DFT results

[rVV10] LaY4 (R-3m, No. 166): D(E) averaged from about 0.2 eV below to about 0.2 eV above E_F = 1.594 states/eV per atom
[PBEsol] Ti2InN (P63/mmc, No. 194), (0001) biaxial strain, ε = +1.5%: average volume per atom = 14.3 Å3/atom
[rSCAN] YSc3In2N6 (Amm2), -2.4% biaxial strain in the (001) plane: hole effective mass (harmonic mean over directions) = 0.609 mₑ, E_strained − E_unstrained = 17.40 meV per atom, mean biaxial stress (tension positive) = -9.625 GPa
[r2SCAN] Ti6MnCo (I4/mmm, No. 139), under an applied pressure of 4.5 GPa: (V − V_0)/V_0 = -3.008 %